Q: What does r²SCAN give for Nb4Pd4SiGe3 [Pm]?
A: The average volume per atom is 16 Å³ per atom.

Task: estimate the HSE06 result for the (110) facet of Cs3H2F [I4/mmm, no. 139] (12.2 Å thick layer).
Answer: calculated bandgap 3.1 eV

Q: What does PET-OMat-S (machine-learned potential) give for Hf5TaFe4 [P4/mmm, no. 123]?
A: The C44 is 65.99 GPa, the Poisson's ratio (Voigt–Reuss–Hill average) is 0.308, the longitudinal sound speed in the polycrystalline material is 4.415 km s⁻¹, the transverse sound velocity vt of the polycrystalline aggregate is 2.327 km s⁻¹ and the θD from elastic constants is 305.2 K.

Task: estimate the GGA-PBEsol result for nickel trialuminide [Pnma, no. 62].
Answer: density of states within about 0.4 eV of the Fermi energy 0.291 states/eV per atom

Q: What does LDA (VWN) give for the (001) facet of NbIr2 [I41/amd, no. 141] (6.0 Å thick layer)?
A: The density of states within about 0.2 eV of the Fermi energy is 1.088 states/eV per atom.

Q: What does GGA-PBEsol give for the (110) facet of Ir3Rh2 [I4/mmm, no. 139] (3.8 Å thick layer)?
A: The density of states within about 0.2 eV of the Fermi energy is 1.924 states/eV per atom.

Q: What does HSE06 give for the (10-10) facet of HfMoAs [P-62m, no. 189] (12.2 Å thick layer) (remark: doubtful: it includes the strain energy of another functional's geometry)?
A: The surface energy is 2.2 J m⁻².

Task: estimate the r²SCAN result for the (101) facet of BaSr2Fe2O6 [I4/mmm, no. 139] (11.3 Å thick layer) (remark: not the ground state).
Answer: total magnetic moment per atom 0.9 μB/atom

Q: What does HSE06 give for the (010) facet of In2Ga2BAs5 [Cm, no. 8] (7.9 Å thick layer)?
A: The mean nearest-neighbour distance is 2.323 Å, the geometric slab thickness excluding atomic radii is 6.980 Å and the closest atom–atom distance is 2.039 Å.

Q: What does HSE06 give for a neutral Si vacancy (site 4 of 4) in Ge7Si4C3 [R3m] (42-atom cell)?
A: The density of states within about 0.4 eV of the Fermi energy is 0.117 states/eV per atom.

Task: estimate the B3LYP result for an In dopant on a Ge site in germanium disulfide [P42/nmc, no. 137] (1 of 18 replaced) (remark: doubtful: the k-mesh, or the interpolation on it, may be too coarse).
Answer: calculated width of the largest electronic gap close to EF 1.840 eV
In experiments on undoped GeS2 (amorphous), the optical gap is 3.2 eV (298 K, approximate).

Q: What does HSE06 give for Li3Ba2TaN4 [C2/c, no. 15]?
A: The average volume per atom is 15 Å³ per atom.

Task: estimate the r²SCAN result for a 2D sheet of Mn2GeI6 [P-31m, no. 162] (layer count 2) (remark: not the ground state).
Answer: total magnetic moment per atom 1.1 μB/atom

Q: What does r²SCAN give for neutral Pd on the Cu site in Ca2Pd2Cu [Immm, no. 71] (30 atoms per supercell)?
A: The density of states within about 0.4 eV of the Fermi energy is 0.347 states/eV per atom.

Q: What does GGA-PBEsol give for a neutral Ni monovacancy (next to 10 Co and 2 Ni) in Co13Ni3 [Amm2, no. 38] (32-atom simulation cell, Ni-rich chemical potentials)?
A: The formation energy E_f is 2.1 eV.

Q: What does r²SCAN give for a Cu dopant on a Pd site (14-fold site) in Pd5AuIn3 [P63/mcm, no. 193] (1 of 20 replaced)?
A: The substitution energy E_sub is 0.8 eV.